crystal	space group	case	method	remark	result
Y5ScTa2O14	C2/m	-	SevenNet-l3i5 (machine-learned potential)	without LO-TO splitting	highest zone-center phonon 916 cm⁻¹
Hg2Zn4Se3Te3	P3m1	sheared by +6.75% between the [11-20] and [0001] axes	PBEsol	-	lowest optical phonon at the zone centre (negative if imaginary) 18.70 cm⁻¹